Q: What does r2SCAN+rVV10 on rev-vdW-DF2 geometries give for an ordered monolayer of the carboxylic acid C8H8O2 (R-COOH → RCOO* + H*, R = benzyl, H* on a surface anion) on uncoated AlN(10-10) substrate (remark: not checked against measurements; a small difference, which magnifies errors)?
A: The energy change per molecule added on taking the packing density from 2.59 to 3.24 per nm² (negative if energy is released) is -5.2 eV and the energy change per molecule added on taking the packing density from 3.24 to 4.32 per nm² (negative if energy is released) is -2.6 eV.

Q: What does r2SCAN+rVV10 on rev-vdW-DF2 geometries give for an ordered monolayer of the alkyne C10H18 (R-C≡CH → RCC* + ½ H2, R = octyl) on bare RuAl(110) (remark: not checked against measurements; r2SCAN+rVV10's magnetism here may be an artefact; a small difference, which magnifies errors)?
A: The energy change per molecule added on taking the packing density from 3.19 to 3.99 per nm² (negative if energy is released) is -4.0 eV and the energy change per molecule added on taking the packing density from 3.99 to 5.32 per nm² (negative if energy is released) is -2.3 eV.

Q: What does r2SCAN+rVV10 on rev-vdW-DF2 geometries give for an ordered monolayer of the phosphonic acid C11H25O4P (R-PO(OH)2 → RPO3H* + H*, R = 11-hydroxyundecyl, H* on a surface anion) on bare wurtzite ZnO(10-10) (remark: not checked against measurements; a small difference, which magnifies errors; at one density or more, a proton has passed between the heads, so the equation gives their average form)?
A: The energy change per molecule added on taking the packing density from 2.98 to 3.98 per nm² (negative if energy is released) is -3.4 eV.

Task: estimate the BEEF-vdW on rev-vdW-DF2 geometries result for an ordered monolayer of the thiol C7H8S (R-SH → RS* + H*, R = benzyl, H* on a surface anion) on bare rutile TiO2(110) (remark: not checked against measurements; sensitive to the slab's thickness; a small difference, which magnifies errors; at one density or more, protons moved, so the layer isn't quite the equation's product).
Answer: energy change per molecule added on taking the packing density from 2.61 to 3.49 per nm² (negative if energy is released) -1.3 eV

Q: What does rev-vdW-DF2 give for an ordered monolayer of the aminosilane C10H12F5NSi (O-H* + R-SiMe2(NMe2) → O-SiMe2R* + HNMe2, R = pentafluorophenyl) on silanol-terminated alpha-quartz SiO2(0001) (9.7 OH nm⁻², all geminal) (remark: not checked against measurements; a small difference, which magnifies errors)?
A: The energy change per molecule added on taking the packing density from 1.95 to 2.44 per nm² (negative if energy is released) is 0.4 eV.

Q: What does r2SCAN+rVV10 on rev-vdW-DF2 geometries give for an ordered monolayer of the thiol C6H6S (R-SH → RS* + H*, R = phenyl, H* on a surface anion) on bare GaN(10-10) (remark: not checked against measurements; a small difference, which magnifies errors)?
A: The energy change per molecule added on taking the packing density from 2.43 to 3.04 per nm² (negative if energy is released) is -2.3 eV and the energy change per molecule added on taking the packing density from 3.04 to 4.06 per nm² (negative if energy is released) is -2.9 eV.

Q: What does optB88-vdW on rev-vdW-DF2 geometries give for an ordered monolayer of the alcohol C12H26O (R-OH → RO* + ½ H2, R = dodecyl) on bare Ta(110) (remark: not checked against measurements; a small difference, which magnifies errors)?
A: The energy change per molecule added on taking the packing density from 3.72 to 4.35 per nm² (negative if energy is released) is -3.3 eV and the energy change per molecule added on taking the packing density from 4.35 to 5.21 per nm² (negative if energy is released) is -3.1 eV.

Q: What does BEEF-vdW on rev-vdW-DF2 geometries give for an ordered monolayer of the sulfonic acid C18H38O3S (R-SO3H → RSO3* + ½ H2, R = octadecyl) on pristine (111) facet of Ag (remark: not checked against measurements; a small difference, which magnifies errors)?
A: The energy change per molecule added on taking the packing density from 3.47 to 3.97 per nm² (negative if energy is released) is 0.4 eV and the energy change per molecule added on taking the packing density from 3.97 to 4.63 per nm² (negative if energy is released) is -2.0 eV.

Q: What does r2SCAN+rVV10 on rev-vdW-DF2 geometries give for an ordered monolayer of the carboxylic acid C7HF5O2 (R-COOH → RCOO* + ½ H2, R = pentafluorophenyl) on uncoated TiN(100) substrate (remark: not checked against measurements; a small difference, which magnifies errors)?
A: The energy change per molecule added on taking the packing density from 2.80 to 3.20 per nm² (negative if energy is released) is -3.6 eV and the energy change per molecule added on taking the packing density from 3.20 to 3.74 per nm² (negative if energy is released) is -3.4 eV.

Task: estimate the r2SCAN+rVV10 on rev-vdW-DF2 geometries result for an ordered monolayer of the carboxylic acid C7HF5O2 (R-COOH → RCOO* + H*, R = pentafluorophenyl, H* on a surface anion) on uncoated Cu2O(111) substrate (remark: not checked against measurements; a non-stoichiometric surface may be more stable; a small difference, which magnifies errors; at one density or more, includes a rearrangement of the surface; at one density or more, protons moved, so the layer isn't quite the equation's product).
Answer: energy change per molecule added on taking the packing density from 2.15 to 3.23 per nm² (negative if energy is released) -2.4 eV

Task: estimate the BEEF-vdW on rev-vdW-DF2 geometries result for an ordered monolayer of the aminosilane C8H21NSi (O-H* + R-SiMe2(NMe2) → O-SiMe2R* + HNMe2, R = butyl) on hydroxylated rutile SnO2(110), with 4.7 terminal OH and 4.7 bridging OH per nm² (remark: not checked against measurements; sensitive to the slab's thickness; a small difference, which magnifies errors).
Answer: energy change per molecule added on taking the packing density from 2.33 to 3.11 per nm² (negative if energy is released) 1.4 eV

Task: estimate the BEEF-vdW on rev-vdW-DF2 geometries result for an ordered monolayer of the carboxylic acid C7H5F9O2 (R-COOH → RCOO* + H*, R = 1H,1H,2H,2H-perfluorohexyl, H* on a surface anion) on clean monoclinic HfO2(001) (remark: not checked against measurements; the surface may rebuild to a lower form; a small difference, which magnifies errors; at one density or more, includes a rearrangement of the surface).
Answer: energy change per molecule added on taking the packing density from 1.90 to 2.53 per nm² (negative if energy is released) -2.0 eV and energy change per molecule added on taking the packing density from 2.53 to 3.79 per nm² (negative if energy is released) -1.5 eV

Task: estimate the r2SCAN+rVV10 on rev-vdW-DF2 geometries result for an ordered monolayer of the thiol C4H10S (R-SH → RS* + ½ H2, R = butyl) on pristine (0001) facet of Re (remark: not checked against measurements; a small difference, which magnifies errors).
Answer: energy change per molecule added on taking the packing density from 3.81 to 4.36 per nm² (negative if energy is released) -2.4 eV and energy change per molecule added on taking the packing density from 4.36 to 5.08 per nm² (negative if energy is released) -1.6 eV

Task: estimate the optB88-vdW on rev-vdW-DF2 geometries result for an ordered monolayer of the phosphonic acid C8H19O3P (R-PO(OH)2 → RPO3H* + ½ H2, R = octyl) on pristine (10-10) facet of Ru (remark: not checked against measurements; a small difference, which magnifies errors).
Answer: energy change per molecule added on taking the packing density from 3.49 to 4.36 per nm² (negative if energy is released) -3.7 eV

Q: What does BEEF-vdW on rev-vdW-DF2 geometries give for an ordered monolayer of the thiol C18H38S (R-SH → RS* + H*, R = octadecyl, H* on a surface anion) on clean monoclinic ZrO2(001) (remark: not checked against measurements; the surface may rebuild to a lower form; a small difference, which magnifies errors; at one density or more, includes a rearrangement of the surface)?
A: The energy change per molecule added on taking the packing density from 2.48 to 3.73 per nm² (negative if energy is released) is -1.8 eV.

Q: What does r2SCAN+rVV10 on rev-vdW-DF2 geometries give for an ordered monolayer of the alkyne C20H38 (R-C≡CH → RCC* + ½ H2, R = octadecyl) on pristine (110) facet of W (remark: not checked against measurements; a small difference, which magnifies errors)?
A: The energy change per molecule added on taking the packing density from 3.54 to 4.04 per nm² (negative if energy is released) is -4.7 eV and the energy change per molecule added on taking the packing density from 4.04 to 4.72 per nm² (negative if energy is released) is -5.4 eV.

Q: What does r2SCAN+rVV10 on rev-vdW-DF2 geometries give for an ordered monolayer of the phosphonic acid C4H11O3P (R-PO(OH)2 → RPO3H* + ½ H2, R = butyl) on pristine (111) facet of Al (remark: not checked against measurements; a thicker slab binds a little more weakly; a small difference, which magnifies errors)?
A: The energy change per molecule added on taking the packing density from 3.63 to 4.15 per nm² (negative if energy is released) is -3.0 eV and the energy change per molecule added on taking the packing density from 4.15 to 4.84 per nm² (negative if energy is released) is -2.5 eV.

Q: What does BEEF-vdW on rev-vdW-DF2 geometries give for an ordered monolayer of the phosphonic acid C6H2F5O3P (R-PO(OH)2 → RPO3H* + H*, R = pentafluorophenyl, H* on a surface anion) on clean (0001) facet of α-phase Al2O3 (remark: not checked against measurements; a small difference, which magnifies errors; at one density or more, protons moved, so the layer isn't quite the equation's product; at one density or more, includes a rearrangement of the surface)?
A: The energy change per molecule added on taking the packing density from 2.04 to 2.56 per nm² (negative if energy is released) is -4.8 eV and the energy change per molecule added on taking the packing density from 2.56 to 3.41 per nm² (negative if energy is released) is -2.0 eV.

Task: estimate the r2SCAN+rVV10 on rev-vdW-DF2 geometries result for an ordered monolayer of the alcohol C12H26O (R-OH → RO* + ½ H2, R = dodecyl) on pristine (0001) facet of Co (remark: not checked against measurements; a small difference, which magnifies errors).
Answer: energy change per molecule added on taking the packing density from 3.81 to 4.76 per nm² (negative if energy is released) -2.5 eV and energy change per molecule added on taking the packing density from 4.76 to 5.44 per nm² (negative if energy is released) -0.3 eV

Task: estimate the r2SCAN+rVV10 on rev-vdW-DF2 geometries result for an ordered monolayer of the alkene C12H7F17 (Si-H* + R-CH=CH2 → Si-CH2CH2R*, R = 1H,1H,2H,2H-perfluorodecyl) on Si(110), with one H on each top Si atom (remark: not checked against measurements; a small difference, which magnifies errors).
Answer: energy change per molecule added on taking the packing density from 2.39 to 3.19 per nm² (negative if energy is released) -2.4 eV

Task: estimate the r2SCAN+rVV10 on rev-vdW-DF2 geometries result for an ordered monolayer of the carboxylic acid C7H6O2 (R-COOH → RCOO* + H*, R = phenyl, H* on a surface anion) on β-Ga2O3, clean (010) surface (remark: not checked against measurements; the uncoated surface has a lower, rebuilt form; a small difference, which magnifies errors).
Answer: energy change per molecule added on taking the packing density from 1.46 to 2.91 per nm² (negative if energy is released) -2.8 eV and energy change per molecule added on taking the packing density from 2.91 to 4.37 per nm² (negative if energy is released) -2.6 eV

Task: estimate the BEEF-vdW on rev-vdW-DF2 geometries result for an ordered monolayer of the thiol C11H25NS (R-SH → RS* + ½ H2, R = 11-aminoundecyl) on pristine (111) facet of Ni (remark: not checked against measurements; a small difference, which magnifies errors).
Answer: energy change per molecule added on taking the packing density from 3.85 to 4.81 per nm² (negative if energy is released) -1.5 eV and energy change per molecule added on taking the packing density from 4.81 to 5.50 per nm² (negative if energy is released) -2.4 eV

Task: estimate the rev-vdW-DF2 result for an ordered monolayer of the phosphonic acid C6H7O3P (R-PO(OH)2 → RPO3H* + ½ H2, R = phenyl) on pristine (110) facet of Cu (remark: not checked against measurements; a thicker slab binds a little more weakly; a small difference, which magnifies errors).
Answer: energy change per molecule added on taking the packing density from 3.19 to 3.72 per nm² (negative if energy is released) -3.2 eV

Q: What does rev-vdW-DF2 give for an ordered monolayer of the amine C12H27N (R-NH2 → RNH2*, R = dodecyl) on pristine (111) facet of Ir (remark: not checked against measurements; a thicker slab probably binds a little more strongly; a small difference, which magnifies errors)?
A: The energy change per molecule added on taking the packing density from 3.93 to 4.49 per nm² (negative if energy is released) is -1.0 eV and the energy change per molecule added on taking the packing density from 4.49 to 5.24 per nm² (negative if energy is released) is -1.2 eV.